Within PET-OMat-S (machine-learned potential), Hf6O in P-31c (+2% biaxial strain in the (0001) plane) is found to have an energy relative to the unstrained cell of 10.87 meV/atom and a mean in-plane stress, positive in tension of 4.183 GPa.

Within GGA-PBE, CrFe3O6 in R3 (+2% biaxial strain in the (0001) plane) (remark: doubtful) is found to have an energy relative to the unstrained cell of 8.113 meV/atom.